When an O atom (bonded to 2 In and 1 Ga; 2.94 Å from the defect) at an O vacancy holding one H (charge +1; as H on metal; the missing O was bonded to 1 In, 1 Ga and 1 Zn; nearest metals In at 2.1 Å, Zn at 2.4 Å, Ga at 3.3 Å, In at 3.5 Å and Zn at 3.7 Å) in underdense amorphous InGaZnO4 of density 5.24 g/cm³ is calculated with r2SCAN (remark: not checked against measurements; a learned potential made the glass; includes a lasting rearrangement of the glass; without the cell's charged background, about 0.2 eV higher per unit of positive charge; with the core hole its sign may differ), the initial-state O 1s binding-energy shift (relative to its element's mean in the defect-free film) is 0.25 eV and the initial-state O 1s binding-energy shift (relative to the same atom without the defect) is -0.09 eV.